Computed values

monoclinic Sn2NbHfS8 (Cm, no. 8), biaxial ε∥ = +0.5%, (100) plane by PBE+D3(BJ) → D(E) averaged from about 0.4 eV below to about 0.4 eV above EF 0.217 states/eV per atom, E_strain 0.380 meV per atom, average in-plane stress (tensile positive) 0.687 GPa
β-Sn (I41/amd) by r2SCAN+D3(BJ) → D(E) averaged from about 0.4 eV below to about 0.4 eV above EF 0.445 states/eV per atom
triclinic Ta4O5S5 (P-1, no. 2) by GGA-PBE → D(E) averaged from about 0.4 eV below to about 0.4 eV above EF 0.189 states/eV per atom
orthorhombic MoTaTi2Se8 (Pmm2, no. 25) by GGA-PBEsol → D(E) averaged from about 0.4 eV below to about 0.4 eV above EF 0.484 states/eV per atom
orthorhombic Cu2TiHfGe2 (Cmmm, no. 65) by GGA-PBE → D(E) averaged from about 0.4 eV below to about 0.4 eV above EF 0.379 states/eV per atom, total energy with respect to the I4mm-ordered phase 0.355 meV per atom
monoclinic Pt5Se4 (P21/c, no. 14), biaxial ε∥ = -4.5%, (001) plane by WC → D(E) averaged from about 0.4 eV below to about 0.4 eV above EF 0.308 states/eV per atom
ZrCo6Ge3Si3 (P-6m2), +0.8% biaxial strain in the (0001) plane by GGA-PBEsol (remark: doubtful: the average over energy may be far from the value at the Fermi level itself, and can even change the other way) → D(E) averaged from about 0.4 eV below to about 0.4 eV above EF 0.691 states/eV per atom
orthorhombic WNb3O8 (Immm, no. 71), ε_[010] = -0.5%, uniaxial by GGA-PBE → D(E) averaged from about 0.4 eV below to about 0.4 eV above EF 0.455 states/eV per atom
monoclinic Ta2ZrHfO8 (Pm, no. 6) by GGA-PBE → D(E) averaged from about 0.4 eV below to about 0.4 eV above EF 0.389 states/eV per atom
hexagonal NbTa5C6 (P-6, no. 174), under 1.5 GPa by LDA → D(E) averaged from about 0.4 eV below to about 0.4 eV above EF 0.520 states/eV per atom
TiPO4 (Cmcm), -0.5% biaxial strain in the (010) plane by PBE+U (remark: doubtful) → D(E) averaged from about 0.4 eV below to about 0.4 eV above EF 0.111 states/eV per atom
orthorhombic NbZrO4 (Pmc21, no. 26) by GGA-PBE (remark: doubtful) → D(E) averaged from about 0.4 eV below to about 0.4 eV above EF 0.434 states/eV per atom